Simulation summary

MgAl2O4 spinel, substitutional silver on the aluminum site (Ag_Al)
functional: DD-RSH-CAM
remark: this charge state isn't settled
distance from the Ag atom to its nearest neighbour, O (charge +2): 1.95 Å
displacement of the Ag atom from the lattice site (charge +2): 0.00 Å
distance from the Ag atom to its nearest neighbour, O (charge +1): 1.97 Å
displacement of the Ag atom from the lattice site (charge +1): 0.00 Å
distance from the Ag atom to its nearest neighbour, O (charge 0): 2.10 Å
displacement of the Ag atom from the lattice site (charge 0): 0.00 Å

rhombohedral LaAlO3, silver at an interstitial site (Ag_i)
functional: DFT (r2SCAN)
distance from the Ag atom to its nearest neighbour, O (charge +3): 1.96 Å
distance from the Ag atom to its nearest neighbour, O (charge +2): 2.05 Å
distance from the Ag atom to its nearest neighbour, O (charge +1): 2.13 Å

ZrSiO4 (space group I41/amd), interstitial Ag
functional: DD-RSH-CAM
remark: this charge state isn't settled
distance from the Ag atom to its nearest neighbour, O (charge -2): 2.26 Å
distance from the Ag atom to its nearest neighbour, Si (charge -4): 2.39 Å
distance from the Ag atom to its nearest neighbour, Si (charge -5): 2.40 Å

cubic SrTiO3, silver at an interstitial site (Ag_i)
functional: DD-RSH-CAM
distance from the Ag atom to its nearest neighbour, O (charge +3): 1.94 Å
distance from the Ag atom to its nearest neighbour, O (charge +2): 2.07 Å
distance from the Ag atom to its nearest neighbour, O (charge +1): 2.18 Å

ordered Hf0.5Zr0.5O2 (space group P-1, triclinic), substitutional silver on the hafnium site (Ag_Hf), chemically ordered alloy
functional: DD-RSH-CAM
distance from the Ag atom to its nearest neighbour, O (charge +1): 1.94 Å
displacement of the Ag atom from the lattice site (charge +1): 0.64 Å
distance from the Ag atom to its nearest neighbour, O (charge -1): 1.92 Å
displacement of the Ag atom from the lattice site (charge -1): 0.75 Å
distance from the Ag atom to its nearest neighbour, O (charge -2): 2.06 Å
displacement of the Ag atom from the lattice site (charge -2): 0.50 Å